{"formula": "Sc2PdZn16", "sg": "R3m", "xc": "r2SCAN meta-GGA", "plasma energy [eV]": 3.59, "RMS Fermi velocity [×10⁵ m/s]": 4.55, "interconnect figure of merit ρλ [×10⁻¹⁶ Ω m²]": 18.9, "minimum plasma frequency [eV]": 3.36, "maximum Drude plasma frequency [eV]": 4.01, "product of resistivity and electron mean free path along the most favourable axis [×10⁻¹⁶ Ω m²]": 15.3}
{"formula": "Ba1 Ge2 Ni1 Pd1", "sg": "No. 119", "xc": "r2SCAN meta-GGA", "plasma energy [eV]": 4.55, "RMS Fermi velocity [×10⁵ m/s]": 5.56, "interconnect figure of merit ρλ [×10⁻¹⁶ Ω m²]": 13.8, "minimum plasma frequency [eV]": 3.35, "maximum Drude plasma frequency [eV]": 5.05, "product of resistivity and electron mean free path along the most favourable axis [×10⁻¹⁶ Ω m²]": 10.8}
{"formula": "Hf1 Mn5 V4", "sg": "No. 123", "xc": "r2SCAN meta-GGA", "plasma energy [eV]": 3.91, "RMS Fermi velocity [×10⁵ m/s]": 3.46, "interconnect figure of merit ρλ [×10⁻¹⁶ Ω m²]": 13.6, "minimum plasma frequency [eV]": 2.16, "maximum Drude plasma frequency [eV]": 4.54, "product of resistivity and electron mean free path along the most favourable axis [×10⁻¹⁶ Ω m²]": 10.3}
{"formula": "Bi1 Ni1 Sn1", "sg": "No. 166", "xc": "r2SCAN+rVV10", "plasma energy [eV]": 4.94, "RMS Fermi velocity [×10⁵ m/s]": 8.12, "interconnect figure of merit ρλ [×10⁻¹⁶ Ω m²]": 16.9, "minimum plasma frequency [eV]": 4.50, "maximum Drude plasma frequency [eV]": 5.15, "product of resistivity and electron mean free path along the most favourable axis [×10⁻¹⁶ Ω m²]": 14.8}
{"formula": "Co2 Fe5", "sg": "No. 12", "xc": "r2SCAN meta-GGA", "plasma energy [eV]": 6.27, "RMS Fermi velocity [×10⁵ m/s]": 6.67, "interconnect figure of merit ρλ [×10⁻¹⁶ Ω m²]": 10.3, "minimum plasma frequency [eV]": 6.05, "maximum Drude plasma frequency [eV]": 6.42, "product of resistivity and electron mean free path along the most favourable axis [×10⁻¹⁶ Ω m²]": 9.42}
{"formula": "Co1 Ir2 Rh5", "sg": "No. 139", "xc": "r2SCAN meta-GGA", "plasma energy [eV]": 4.72, "RMS Fermi velocity [×10⁵ m/s]": 3.41, "interconnect figure of merit ρλ [×10⁻¹⁶ Ω m²]": 8.31, "minimum plasma frequency [eV]": 4.65, "maximum Drude plasma frequency [eV]": 4.75, "product of resistivity and electron mean free path along the most favourable axis [×10⁻¹⁶ Ω m²]": 8.27}
{"formula": "YMo2SiC", "sg": "Cmcm", "xc": "r2SCAN meta-GGA", "plasma energy [eV]": 3.31, "RMS Fermi velocity [×10⁵ m/s]": 3.96, "interconnect figure of merit ρλ [×10⁻¹⁶ Ω m²]": 19.2, "minimum plasma frequency [eV]": 1.82, "maximum Drude plasma frequency [eV]": 4.69, "product of resistivity and electron mean free path along the most favourable axis [×10⁻¹⁶ Ω m²]": 10.6}
{"formula": "Si2 Y1 Zr1", "sg": "No. 26", "xc": "r2SCAN meta-GGA", "plasma energy [eV]": 3.06, "RMS Fermi velocity [×10⁵ m/s]": 4.20, "interconnect figure of merit ρλ [×10⁻¹⁶ Ω m²]": 23.0, "minimum plasma frequency [eV]": 2.27, "maximum Drude plasma frequency [eV]": 4.18, "product of resistivity and electron mean free path along the most favourable axis [×10⁻¹⁶ Ω m²]": 12.2}
{"formula": "Nb1 Sb4 Ta1", "sg": "No. 8", "xc": "r2SCAN meta-GGA", "plasma energy [eV]": 1.30, "RMS Fermi velocity [×10⁵ m/s]": 3.58, "interconnect figure of merit ρλ [×10⁻¹⁶ Ω m²]": 111, "minimum plasma frequency [eV]": 1.10, "maximum Drude plasma frequency [eV]": 1.42, "product of resistivity and electron mean free path along the most favourable axis [×10⁻¹⁶ Ω m²]": 98.8}
{"formula": "In1 Se6 Ti3", "sg": "No. 164", "xc": "r2SCAN+rVV10", "plasma energy [eV]": 2.53, "RMS Fermi velocity [×10⁵ m/s]": 3.86, "interconnect figure of merit ρλ [×10⁻¹⁶ Ω m²]": 32.3, "minimum plasma frequency [eV]": 0.63, "maximum Drude plasma frequency [eV]": 3.06, "product of resistivity and electron mean free path along the most favourable axis [×10⁻¹⁶ Ω m²]": 22.2}
{"formula": "Ag2 Ba1 Cl8 Sb1", "sg": "No. 2", "xc": "r2SCAN+rVV10", "plasma energy [eV]": 1.26, "RMS Fermi velocity [×10⁵ m/s]": 2.47, "interconnect figure of merit ρλ [×10⁻¹⁶ Ω m²]": 80.2, "minimum plasma frequency [eV]": 0.28, "maximum Drude plasma frequency [eV]": 1.88, "product of resistivity and electron mean free path along the most favourable axis [×10⁻¹⁶ Ω m²]": 39.4}
{"formula": "PdGa2Al8", "sg": "C2/m", "xc": "r2SCAN meta-GGA", "plasma energy [eV]": 8.02, "RMS Fermi velocity [×10⁵ m/s]": 10.7, "interconnect figure of merit ρλ [×10⁻¹⁶ Ω m²]": 8.67, "minimum plasma frequency [eV]": 7.40, "maximum Drude plasma frequency [eV]": 8.82, "product of resistivity and electron mean free path along the most favourable axis [×10⁻¹⁶ Ω m²]": 7.29}